{"compound": "wz-AlN with a cation-site Lu concentration of 8.33%", "system": "(0001)-oriented film at +2% biaxial strain, single Al₄₄Lu₄N₄₈ special quasirandom structure", "method": "PBEsol", "remark": "the same calculation in r2SCAN+rVV10 missed its lab check", "electromechanical coupling coefficient k_t² [%]": 16.9}